Calculated properties

MACE-MPA-0 (machine-learned potential) run on Sr2CuO3 (distrontium cuprate) in Immm, neutral Sr(i), 30-atom cell, from the pure elements finished: formation energy = 2.4 eV
LDA run on CaMnO3 (calcium manganate) in Pnma, (100)-oriented surface, 7.9 Å film (remark: not the ground state) finished: surface energy = 1.6 J/m²
PBEsol run on CIn2S in R3m, Hg(In) (3-fold site), 25% Hg finished: lattice constant a = 3.783 Å, lattice constant c = 20.23 Å, mean distance from the doped site to its 3 nearest neighbours = 2.219 Å, change in volume per atom = 1.425 %
PBE+D3(BJ) run on As3GaIn2 in P3m1, (11-20)-oriented surface, 8.4 Å film finished: ionization energy = 4.8 eV